Computed values

* β-ZnC2O4, conduction electrons: HSE06 with spin–orbit coupling Seebeck coefficient at 600 K (doping 1e+18 per cm³) -813 μV/K, Seebeck coefficient at 600 K (doping 1e+19 per cm³) -615 μV/K, Seebeck coefficient at 600 K (doping 1e+20 per cm³) -416 μV/K, Seebeck coefficient at 600 K (doping 1e+21 per cm³) -220 μV/K
* AuAsO4 (C2/c, #15), free holes: r²SCAN with spin–orbit coupling Seebeck coefficient at 600 K (doping 1e+18 per cm³) 800 μV/K, Seebeck coefficient at 600 K (doping 1e+19 per cm³) 601 μV/K, Seebeck coefficient at 600 K (doping 1e+20 per cm³) 404 μV/K, Seebeck coefficient at 600 K (doping 1e+21 per cm³) 208 μV/K
* La2GeMoO8 (I-4, #82), conduction electrons: HSE06 with spin–orbit coupling Seebeck coefficient at 600 K (doping 1e+18 per cm³) -756 μV/K, Seebeck coefficient at 600 K (doping 1e+19 per cm³) -557 μV/K, Seebeck coefficient at 600 K (doping 1e+20 per cm³) -360 μV/K, Seebeck coefficient at 600 K (doping 1e+21 per cm³) -168 μV/K
* post-perovskite CaPtO3, free holes: HSE06 with spin–orbit coupling Seebeck coefficient at 600 K (doping 1e+18 per cm³) 819 μV/K, Seebeck coefficient at 600 K (doping 1e+19 per cm³) 621 μV/K, Seebeck coefficient at 600 K (doping 1e+20 per cm³) 422 μV/K, Seebeck coefficient at 600 K (doping 1e+21 per cm³) 225 μV/K
* Mo2Se3S (P-6m2), electrons: r²SCAN with spin–orbit coupling (remark: The undoped crystal's own electrons and holes change the coefficient by 10 μV/K or more up to 10¹⁸ per cm³ at 600 K and up to 10¹⁹ at 900 K, and the second set's often at heavier doping and lower temperature too. Those values hang on the gap, and on giving electrons and holes the same relaxation time. r2SCAN usually makes a gap too narrow) Seebeck coefficient at 600 K (doping 1e+18 per cm³) -247 μV/K, Seebeck coefficient at 600 K (doping 1e+19 per cm³) -325 μV/K, Seebeck coefficient at 600 K (doping 1e+20 per cm³) -141 μV/K, Seebeck coefficient at 600 K (doping 1e+21 per cm³) -18 μV/K
* hexagonal Na3Bi (P63/mmc, #194), free holes: r²SCAN with spin–orbit coupling (remark: The undoped crystal's own electrons and holes change the coefficient by 10 μV/K or more up to 10¹⁹ per cm³ at 300 K, up to 10²⁰ at 600 K and up to 10²⁰ at 900 K, and the second set's often at heavier doping and lower temperature too. Those values, of which some even have their sign reversed, hang on the gap, and on giving electrons and holes the same relaxation time. r2SCAN can close a real gap. HSE06 gives these bands a gap of 0.02 eV) Seebeck coefficient at 600 K (doping 1e+18 per cm³) -45 μV/K, Seebeck coefficient at 600 K (doping 1e+19 per cm³) 37 μV/K, Seebeck coefficient at 600 K (doping 1e+20 per cm³) 172 μV/K, Seebeck coefficient at 600 K (doping 1e+21 per cm³) 83 μV/K
* Ba3SnO4 (Pmn21, #31), free holes: HSE06 with spin–orbit coupling Seebeck coefficient at 600 K (doping 1e+18 per cm³) 624 μV/K, Seebeck coefficient at 600 K (doping 1e+19 per cm³) 427 μV/K, Seebeck coefficient at 600 K (doping 1e+20 per cm³) 236 μV/K, Seebeck coefficient at 600 K (doping 1e+21 per cm³) 87 μV/K
* RuAl2 (I4/mmm), electrons: HSE06 with spin–orbit coupling Seebeck coefficient at 600 K (doping 1e+18 per cm³) 91 μV/K, Seebeck coefficient at 600 K (doping 1e+19 per cm³) -473 μV/K, Seebeck coefficient at 600 K (doping 1e+20 per cm³) -342 μV/K, Seebeck coefficient at 600 K (doping 1e+21 per cm³) -172 μV/K
* half-Heusler TiRhSb, free holes: r²SCAN with spin–orbit coupling (remark: The undoped crystal's own electrons and holes change the coefficient by 10 μV/K or more up to 10¹⁹ per cm³ at 900 K, and the second set's often at heavier doping and lower temperature too. Those values hang on the gap, and on giving electrons and holes the same relaxation time) Seebeck coefficient at 600 K (doping 1e+18 per cm³) 700 μV/K, Seebeck coefficient at 600 K (doping 1e+19 per cm³) 505 μV/K, Seebeck coefficient at 600 K (doping 1e+20 per cm³) 311 μV/K, Seebeck coefficient at 600 K (doping 1e+21 per cm³) 145 μV/K
* Cu2InBSe4 (I-4, #82), conduction electrons: r²SCAN with spin–orbit coupling Seebeck coefficient at 600 K (doping 1e+18 per cm³) -319 μV/K, Seebeck coefficient at 600 K (doping 1e+19 per cm³) -145 μV/K, Seebeck coefficient at 600 K (doping 1e+20 per cm³) -66 μV/K
* Zn2SnSiAs4 (I-4, #82), conduction electrons: HSE06 with spin–orbit coupling Seebeck coefficient at 600 K (doping 1e+18 per cm³) -379 μV/K, Seebeck coefficient at 600 K (doping 1e+19 per cm³) -227 μV/K, Seebeck coefficient at 600 K (doping 1e+20 per cm³) -136 μV/K
* SnGeTe2 (Pm, #6), free holes: HSE06 with spin–orbit coupling Seebeck coefficient at 600 K (doping 1e+19 per cm³) 245 μV/K, Seebeck coefficient at 600 K (doping 1e+20 per cm³) 166 μV/K, Seebeck coefficient at 600 K (doping 1e+21 per cm³) 61 μV/K
* La2ZnSnS5 (Cmc21, #36), free holes: HSE06 with spin–orbit coupling Seebeck coefficient at 600 K (doping 1e+18 per cm³) 635 μV/K, Seebeck coefficient at 600 K (doping 1e+19 per cm³) 438 μV/K, Seebeck coefficient at 600 K (doping 1e+20 per cm³) 248 μV/K, Seebeck coefficient at 600 K (doping 1e+21 per cm³) 96 μV/K
* GaMoO4F (P4/nmm, #129), conduction electrons: r²SCAN with spin–orbit coupling Seebeck coefficient at 600 K (doping 1e+18 per cm³) -716 μV/K, Seebeck coefficient at 600 K (doping 1e+19 per cm³) -517 μV/K, Seebeck coefficient at 600 K (doping 1e+20 per cm³) -320 μV/K, Seebeck coefficient at 600 K (doping 1e+21 per cm³) -135 μV/K
* zincblende CdO, free holes: HSE06 with spin–orbit coupling Seebeck coefficient at 600 K (doping 1e+18 per cm³) 755 μV/K, Seebeck coefficient at 600 K (doping 1e+19 per cm³) 557 μV/K, Seebeck coefficient at 600 K (doping 1e+20 per cm³) 360 μV/K, Seebeck coefficient at 600 K (doping 1e+21 per cm³) 173 μV/K
* LaInO3 (Imma, #74), free holes: HSE06 with spin–orbit coupling Seebeck coefficient at 600 K (doping 1e+18 per cm³) 702 μV/K, Seebeck coefficient at 600 K (doping 1e+19 per cm³) 504 μV/K, Seebeck coefficient at 600 K (doping 1e+20 per cm³) 309 μV/K, Seebeck coefficient at 600 K (doping 1e+21 per cm³) 149 μV/K
* BaSn(PO4)2 (C2/m), electrons: HSE06 with spin–orbit coupling Seebeck coefficient at 600 K (doping 1e+18 per cm³) -528 μV/K, Seebeck coefficient at 600 K (doping 1e+19 per cm³) -332 μV/K, Seebeck coefficient at 600 K (doping 1e+20 per cm³) -153 μV/K, Seebeck coefficient at 600 K (doping 1e+21 per cm³) -54 μV/K
* Sr2VN3 (C2/c, #15), free holes: HSE06 with spin–orbit coupling Seebeck coefficient at 600 K (doping 1e+18 per cm³) 691 μV/K, Seebeck coefficient at 600 K (doping 1e+19 per cm³) 492 μV/K, Seebeck coefficient at 600 K (doping 1e+20 per cm³) 295 μV/K, Seebeck coefficient at 600 K (doping 1e+21 per cm³) 113 μV/K
* AlSiO3 (P-31m), electrons: HSE06 with spin–orbit coupling Seebeck coefficient at 600 K (doping 1e+18 per cm³) -838 μV/K, Seebeck coefficient at 600 K (doping 1e+19 per cm³) -640 μV/K, Seebeck coefficient at 600 K (doping 1e+20 per cm³) -442 μV/K, Seebeck coefficient at 600 K (doping 1e+21 per cm³) -247 μV/K
* As2S5 (C2/c, #15), conduction electrons: HSE06 with spin–orbit coupling Seebeck coefficient at 600 K (doping 1e+18 per cm³) -683 μV/K, Seebeck coefficient at 600 K (doping 1e+19 per cm³) -486 μV/K, Seebeck coefficient at 600 K (doping 1e+20 per cm³) -294 μV/K, Seebeck coefficient at 600 K (doping 1e+21 per cm³) -118 μV/K
* ZrAs2O7 (C2/c, #15), conduction electrons: r²SCAN with spin–orbit coupling Seebeck coefficient at 600 K (doping 1e+18 per cm³) -664 μV/K, Seebeck coefficient at 600 K (doping 1e+19 per cm³) -466 μV/K, Seebeck coefficient at 600 K (doping 1e+20 per cm³) -273 μV/K, Seebeck coefficient at 600 K (doping 1e+21 per cm³) -101 μV/K
* LiTlHPO3 (C2), electrons: HSE06 with spin–orbit coupling Seebeck coefficient at 600 K (doping 1e+18 per cm³) -755 μV/K, Seebeck coefficient at 600 K (doping 1e+19 per cm³) -557 μV/K, Seebeck coefficient at 600 K (doping 1e+20 per cm³) -359 μV/K, Seebeck coefficient at 600 K (doping 1e+21 per cm³) -164 μV/K
* Sn3S4 (C2/m, #12), conduction electrons: r²SCAN with spin–orbit coupling (remark: The undoped crystal's own electrons and holes change the coefficient by 10 μV/K or more up to 10¹⁸ per cm³ at 600 K and up to 10¹⁹ at 900 K, and the second set's often at heavier doping and lower temperature too. Those values hang on the gap, and on giving electrons and holes the same relaxation time. r2SCAN usually makes a gap too narrow. HSE06 gives these bands a gap of 0.73 eV) Seebeck coefficient at 600 K (doping 1e+18 per cm³) -414 μV/K, Seebeck coefficient at 600 K (doping 1e+19 per cm³) -266 μV/K, Seebeck coefficient at 600 K (doping 1e+20 per cm³) -140 μV/K, Seebeck coefficient at 600 K (doping 1e+21 per cm³) -93 μV/K
* orthorhombic perovskite ZnGeO3, conduction electrons: r²SCAN with spin–orbit coupling Seebeck coefficient at 600 K (doping 1e+18 per cm³) -409 μV/K, Seebeck coefficient at 600 K (doping 1e+19 per cm³) -218 μV/K, Seebeck coefficient at 600 K (doping 1e+20 per cm³) -73 μV/K